T2-MgAl2C2 (space group P-3m1, trigonal) / PBEsol on HSE06 bands+SOC / basal-plane μp at 300 K 21.26 cm²/Vs / hole drift mobility μp (∥ c, T = 300 K) 123.0 cm²/Vs / longitudinal hole mobility μh (along the stress, T = 300 K) 21.26 cm²/Vs / average μh normal to the stress axis at 300 K 72.15 cm²/Vs